Computed values

With r2SCAN on HSE06 geometries, we obtain for a pair made of Ge incorporated on the Zr sublattice and a native O interstitial (Ge_Zr–O_i) in monoclinic ZrO2 (charge +1, spin 1/2, about C1 symmetry, nucleus: Ge with 6 O at 1.84 to 1.97 Å, part of the defect, 2.69 Å from the atom with the most spin) a ⁷³Ge NQCC (eQV_zz/h) of -12.7 MHz and an integrated spin magnetization in the atom's Voronoi volume of -0.005 electrons. Calculations on Ti incorporated on the Ge sublattice (Ti_Ge) in α-quartz GeO2 (charge +1, spin 1/2, about C1 symmetry, nucleus: Ge with 4 O at 1.71 to 1.85 Å, 1.85 Å from the atom with the most spin) with PBEsol on HSE06 geometries (remark: a lower, rearranged state exists) yield a ⁷³Ge NQCC (eQV_zz/h) of -43.6 MHz and an integrated spin magnetization in the atom's Voronoi volume of -0.007 electrons. With DD-PBE0 on HSE06 geometries, we obtain for a pair made of Ge incorporated on the Al sublattice and Mg incorporated on the Al sublattice (Ge_Al–Mg_Al) in α-Al2O3 (charge -1, spin 1/2, about C3 symmetry, nucleus: Ge with 6 O at 2.02 to 2.04 Å, part of the defect and with the most spin) (remark: this charge is never the stable one) a ⁷³Ge NQCC (eQV_zz/h) of 6.92 MHz and an integrated spin magnetization in the atom's Voronoi volume of 0.408 electrons.